GeHfO₄ (space group I4₁/amd) | r2SCAN | ω_max: 953 cm^-1 | average phonon frequency ⟨ω⟩: 401 cm^-1 | Debye temperature θ_D from the average phonon frequency: 769 K | maximum phonon gap: 153 cm^-1 | zero-point energy: 74.5 meV atom⁻¹ | specific isochoric heat capacity c_v at T = 298 K: 0.345 J g⁻¹ K⁻¹
Zn2MnTa2O8 (space group C2/c), at 300 K | r²SCAN+U | frequency at 50% cumulative lattice thermal conductivity for 100 nm grains: 60 cm^-1 | frequency at 90% cumulative lattice thermal conductivity for 100 nm grains: 217 cm^-1
FeH₆Sr₂ (space group Fm-3m) | r2SCAN | √⟨u²⟩ per Cartesian component for Sr at 0 K: 0.041 Å | √⟨u²⟩ per Cartesian component for Fe at 0 K: 0.041 Å | √⟨u²⟩ per Cartesian component for H at 0 K: 0.135 Å
AsO₆SrTa (space group P312) | r2SCAN | calculated direct band gap: 3.32 eV | calculated E_g (with SOC): 3.24 eV
BaFeH₈Mg₂ (space group P-3m1) | r2SCAN | u_rms of H along c at 298 K: 0.150 Å | rms displacement of H perpendicular to c at 298 K: 0.162 Å
cubic perovskite CdCsF₃ | r2SCAN | √⟨u²⟩ per Cartesian component for Cs at 298 K: 0.117 Å | √⟨u²⟩ per Cartesian component for Cd at 298 K: 0.084 Å | √⟨u²⟩ per Cartesian component for F at 298 K: 0.133 Å
In₂STe₃Zn (space group P1) | r²SCAN and r²SCAN+rVV10 | highest LO frequency of the IR-active modes: 307 cm^-1
BrNSr₂ (space group R-3m), holes | HSE06+SOC (remark: The holes are so heavy that they may hop rather than move in bands, which the calculation assumes) | thermoelectric power (TEP) at 600 K with doping of 1e+18 per cubic centimetre: 926 uV/K | thermoelectric power (TEP) at 600 K with doping of 1e+19 per cubic centimetre: 728 uV/K | thermoelectric power (TEP) at 600 K with doping of 1e+20 per cubic centimetre: 529 uV/K | thermoelectric power (TEP) at 600 K with doping of 1e+21 per cubic centimetre: 332 uV/K
BaGa₂S₆Si (space group P1) | r2SCAN | formation energy: -1.23 eV atom⁻¹
Ho2HfS5 (space group Pnma) | r2SCAN | vibrational contribution to the free energy at 50 K: 37 meV atom⁻¹ | vibrational contribution to the free energy at 100 K: 33 meV atom⁻¹ | vibrational contribution to the free energy at 200 K: 17 meV atom⁻¹ | vibrational contribution to the free energy at 298 K: -10 meV atom⁻¹ | vibrational contribution to the free energy at 600 K: -134 meV atom⁻¹ | vibrational contribution to the free energy at 1000 K: -357 meV atom⁻¹
SrMg2P2 (space group P-3m1), electrons | HSE06+SOC | peak thermoelectric power factor per relaxation time at 300 K: 16 ×10¹⁰ W/(m K² s) | peak thermoelectric power factor per relaxation time at 600 K: 41 ×10¹⁰ W/(m K² s) | peak thermoelectric power factor per relaxation time at 900 K: 68 ×10¹⁰ W/(m K² s)
BaSnO2 (space group P21/c), holes | HSE06+SOC | peak thermoelectric power factor per relaxation time at 300 K: 7.7 ×10¹⁰ W/(m K² s) | peak thermoelectric power factor per relaxation time at 600 K: 18 ×10¹⁰ W/(m K² s) | peak thermoelectric power factor per relaxation time at 900 K: 28 ×10¹⁰ W/(m K² s)
ordered Zr₀.₅Ti₀.₅O₂ (space group P2/c), at a temperature of 600 K | r2SCAN | frequency at 50% cumulative lattice thermal conductivity for 100 nm grains: 126 cm^-1 | frequency at 90% cumulative lattice thermal conductivity for 100 nm grains: 441 cm^-1
CeCsCuS₃ (space group Cmcm) | r²SCAN+SOC (remark: The undoped crystal's own electrons and holes change the coefficient by 10 μV/K or more up to 10¹⁸ per cm³ at 600 K and up to 10¹⁹ at 900 K, and the second set's often at heavier doping and lower temperature too. Those values hang on the gap, and on giving electrons and holes the same relaxation time. r2SCAN usually makes a gap too narrow. HSE06 gives these bands a gap of 1.69 eV) | undoped Seebeck coefficient at 600 K in the density-of-states scattering model: 622 uV/K | undoped Seebeck coefficient at 900 K in the density-of-states scattering model: 423 uV/K
Sn₂Y (space group Cmcm) | r2SCAN | temperature coefficient of resistance (TCR) at 300 K: 0.35 % per K | specific electrical resistance at 77 K: 4.1 μΩ·cm | 300 K resistivity of a 8 nm line along the most conductive of the three axes: 29 μΩ·cm | current-weighted carrier mean free path ℓ (300 K): 8.3 nm | τ_Drude (300 K): 9.3 fs | κ_el at 300 K from the Wiedemann–Franz relation: 35 W/(m K)
B₂F₁₀HPr (space group P2₁/m) | HSE06 | electronic dielectric constant: 1.94 | refractive index: 1.39 | linear birefringence: 0.007 | sub-gap reflectivity R: 0.027 | electronic polarizability: 9.77 Å³ per formula unit